Simulation summary

thermal ALD of HfSi on Si-terminated HfSi(210) (axes b < c < a) from Hf(CH3)2Cp2, then Si3H8, doses: 10 Pa for 2 s then 100 Pa for 10 s, with 5 s purges
functional: a mean-field microkinetic model on r2SCAN+rVV10//rev-vdW-DF2 (worse than guessing on published processes)
remark: this model missed its lab check; the model has no sink for the precursor's carbon, so any that stays limits growth; no growth of HfSi, with solid SiC favoured; that may be false, as this functional puts deposition too far uphill
net number of Hf atoms deposited per unit area per cycle at 400 °C: 0.00 atoms/nm²
net number of Si atoms deposited per unit area per cycle at 400 °C: 0.00 atoms/nm²